Simulation summary

Compound, System, Method, Remark, Result
"Al₂O₃(0001) (α phase, clean surface)", "surface Al atom (bonded to 3 O, and to Cl of the adsorbate; 0.4 Å above the adsorbate-free surface's top heavy atom) beside the adsorbed product of the step BCl3 → BCl2* + Cl*, adsorbed at an areal density of 0.73/nm²", PBEsol ΔSCF on r2SCAN+rVV10 geometries, "its lab check passed, but had no case like this; its calibration, in a metal, may not carry over; the product may have lower forms", "Al 2p3/2 core ionization energy (relative to the vacuum level of the surface with no adsorbate, calibrated using one experimental peak) 79.80 eV"
bare AlN(101̄0) surface, "surface Al atom (bonded to 3 N, and to Cl of the adsorbate; level with the adsorbate-free surface's top heavy atom; Al-N 1.78 to 1.90 Å, Al-adsorbate Cl 2.29 Å; one of 2 alike) beside intact adsorbed TaCl5, adsorbed at an areal density of 1.08/nm²", r2SCAN ΔSCF on r2SCAN+rVV10 geometries, "its lab check passed, but had no case like this; partly dissociated, with a bond stretched by over 18%; its calibration, in a metal, may not carry over; at best metastable, as a reacted form is lower", "Al 2p3/2 core ionization energy (relative to the vacuum level of the surface with no adsorbate, calibrated using one experimental peak) 77.90 eV"
bare Al(111), "surface Al atom (bonded to 6 Al, and to N of the adsorbate; 0.6 Å above the adsorbate-free surface's top heavy atom; one of 2 alike) beside intact adsorbed Sn(NMe2)4, coverage 0.91 per nm²", r2SCAN ΔSCF on r2SCAN+rVV10 geometries, "its lab check passed, but had no case like this; partly dissociated, with a bond stretched by over 18%; at best metastable, as a reacted form is lower", "Al 2p3/2 core-level binding energy relative to E_F (calibrated against one experimental peak) 72.79 eV; binding energy offset of the aluminum 2p3/2 photoemission peak from the substrate's own peak 0.14 eV; Al 2p3/2 XPS shift due to initial-state effects, measured from the substrate's own peak 0.08 eV; ΔBE_final(Al 2p3/2) vs. substrate peak 0.06 eV"